Calculations on the etch step F2(g) → F (on a further Si) + F (on its neighbour Ge and a further Si), with the surface's Ge-Si parted (the first reaction of F2 near the Si-Ge dimer bond of (*Ge)2(*GeF)SiF; Ge in place of three of the site's Si neighbours) on (2×1)-reconstructed Si(100) carrying one F on every dimer atom (1.18 nm² cell) with RPBE//r2SCAN+rVV10 (remark: r2SCAN+rVV10 missed its lab check on barriers; another bond may react more easily) yield a forward activation barrier starting from the adsorbed reactant of 0.09 eV, a relative energy of the transition state, with the separated reactants as zero of 0.35 eV, an Ea,rev of 5.27 eV and an overall activation energy, taken as the largest climb from any state to a later one of 0.35 eV.
With r2SCAN+rVV10, we obtain for the reaction H* + H* → H2(g) (recombinative desorption) at the two atoms of one dimer (Si-H and Si-H) on otherwise clean Si(001)-2×1 with one Ge atom in the nearest like top site not bonded to the site (2.36 nm² cell) (remark: this method missed its lab check on barriers) an E_act of 2.46 eV and a reverse activation barrier measured from the adsorbed final state of 0.46 eV.